First-principles data

An O atom (bonded to 3 In; to 4 In without the defect; 3.01 Å from the defect) at an O vacancy holding one H (charge -1; as H on metal; the missing O was bonded to 2 In and 1 Ga; nearest metals Ga at 1.8 Å, In at 2.2 Å, In at 2.5 Å, Ga at 3.2 Å and In at 3.5 Å) in underdense amorphous InGaZnO4 of density 5.24 g/cm³ was studied in LAK on r2SCAN geometries (remark: such values missed their lab check; a learned potential made the glass; metals trap two of the electrons, and in HSE06 such forms are almost never as stable as charge +1; includes a lasting rearrangement of the glass), where its ¹⁷O quadrupolar coupling constant C_Q equals 4.98 MHz.